{"compound": "RuAl(110) (clean surface)", "system": "surface Ru atom (bonded to 6 Al and 4 Ru, and to 2 C of the adsorbate; 0.2 Å above the adsorbate-free surface's top heavy atom; one of 2 alike) beside intact adsorbed phenol, coverage 1.00 per nm²", "method": "r2SCAN+rVV10", "shortest Ru–Al bond length [Å]": 2.55, "maximum Ru–Al bond length [Å]": 2.69, "length of the shortest ruthenium–ruthenium bond [Å]": 2.96, "d_max(Ru–Ru) [Å]": 3.10, "shortest Ru–C bond length to the adsorbate [Å]": 2.18, "longest Ru–C(ads) bond length [Å]": 2.29}